{"formula": "Cu2Mg2Ba3Sb4", "sg": "P-3m1, #164", "xc": "r2SCAN + spin-orbit coupling", "remark": "The undoped crystal's own electrons and holes change the coefficient by 10 μV/K or more up to 10¹⁹ per cm³ at 600 K and up to 10¹⁹ at 900 K, and the second set's often at heavier doping and lower temperature too. Those values hang on the gap, and on giving electrons and holes the same relaxation time. r2SCAN usually makes a gap too narrow. HSE06 gives these bands a gap of 0.56 eV", "intrinsic conductivity normalised by the relaxation time τ at 300 K [×10¹⁸ per Ω m s]": 0.011, "intrinsic conductivity normalised by the relaxation time τ at 600 K [×10¹⁸ per Ω m s]": 0.41, "intrinsic conductivity normalised by the relaxation time τ at 900 K [×10¹⁸ per Ω m s]": 1.6}
{"formula": "ScCaS2F", "sg": "P4/nmm, #129", "case": "for T = 600 K", "xc": "r2SCAN meta-GGA", "phonon frequency below which 50% of the heat is carried for a grain size of 100 nm [cm⁻¹]": 109, "phonon frequency below which 90% of the heat is carried for a grain size of 100 nm [cm⁻¹]": 245}
{"formula": "In4Sb2S9", "sg": "P-3c1", "xc": "r2SCAN meta-GGA", "formation enthalpy [eV atom⁻¹]": -0.54}
{"formula": "Ba3B6O11F2", "sg": "P2_1, #4", "case": "hole transport", "xc": "r2SCAN + spin-orbit coupling", "remark": "The holes are so heavy that they may hop rather than move in bands, which the calculation assumes", "peak τ-scaled power factor σS²/τ at 300 K [×10¹⁰ W/(m K² s)]": 2.6, "peak τ-scaled power factor σS²/τ at 600 K [×10¹⁰ W/(m K² s)]": 1.9, "peak τ-scaled power factor σS²/τ at 900 K [×10¹⁰ W/(m K² s)]": 1.5}